Computed values

Q: What does transition-state theory on rev-vdW-DF2//r2SCAN+rVV10 give for the reaction O-H* + MoCl5 → O-MoCl4* + HCl at a full inhibitor layer of (dimethylamino)trimethylsilane (bound by SiMe3(NMe2) + H* → SiC3H9* + C2H7N; 2.3 per nm²), less one molecule per cell, on hydroxylated rutile SnO2(110), with 4.7 terminal OH and 4.7 bridging OH per nm² (1.29 nm² cell, gas at 10 Pa) (remark: not checked against measurements; sensitive to the slab's thickness; with estimated vibrations)?
A: The Arrhenius E_a of the reaction from the adsorbed state at 400 °C is 0.84 eV, the log10 of the rate constant from the adsorbed state in s⁻¹ at 400 °C is 6.9, the log10 of the reverse rate constant in s⁻¹ at 400 °C is 5.3 and the log10 of the reaction probability at 400 °C is -2.2.

Q: What does transition-state theory on r2SCAN+rVV10 give for the reaction Ru(tmm)(CO)3 → RuC7H6O3* (in which the surface's O-H bond parts; Ru(tmm)(CO)3 = tricarbonyl(trimethylenemethane)ruthenium) at a full inhibitor layer of (dimethylamino)trimethylsilane (bound by SiMe3(NMe2) + H* → SiC3H9* + C2H7N; 3.1 per nm²) on OH-terminated monoclinic HfO2(-111) (2.3 terminal and 2.3 bridging OH nm⁻²) (1.31 nm² supercell, gas pressure 10 Pa) (remark: not checked against measurements; a higher saddle may lie on the way; with estimated vibrations)?
A: The Arrhenius E_a of the reaction from the adsorbed state at 250 °C is 3.42 eV, the log10 of the prefactor of the reaction from the adsorbed state in s⁻¹ at 250 °C is 11.4, the log10 of the rate constant from the adsorbed state in s⁻¹ at 250 °C is -21.5 and the log10 of the forward rate per site in s⁻¹ at 250 °C, ignoring the reverse reaction is -31.8.